crystal	symmetry	method	result
monoclinic Zn3Cd2S2Te3	Cm, No. 8	MS1	mean electron mass 0.11 electron masses
orthorhombic Ti3Ta2NbW3Al3	Cmm2, No. 35	GGA-PBEsol	density of states within about 0.4 eV of the Fermi level 0.570 states/eV per atom; shear modulus (Hill average) 74.39 GPa; Young's modulus (Hill average) 195.3 GPa; highest zone-centre vibration of the computed cell 331.6 cm⁻¹; energy of mixing from TiNbWAl and TiTaWAl in the P4mm structure 0.328 meV/atom; Poisson's ratio (Hill average) 0.313